formula	system	functional	remark	Zn 2p3/2 final-state shift vs. the substrate line [eV]
hydroxylated (0001) slab of wurtzite ZnO (bridging OH: 5.6 nm⁻²)	surface Zn atom (bonded to 4 O; 1.3 Å below the adsorbate-free surface's top heavy atom; one of 3 alike) beside reacted ZnEt2 (split into C2H5Zn (on O) and C2H5 (on Zn)), coverage 0.92 per nm²	r²SCAN ΔSCF on r²SCAN+rVV10 geometries	its lab check passed, but had no case like this; the slab has an unscreened polarization field; other products may be lower	0.21